Computed values

According to HSE06, Cd2SnGeN4 in #121 has a calculated least direct gap of 0.75 eV and a calculated band gap with spin-orbit coupling of 0.75 eV. According to r2SCAN, Sc3HfZrCN4 in #160 (anion: N) has an energy of hydrolysis to NH3 of -1.90 eV per H₂O.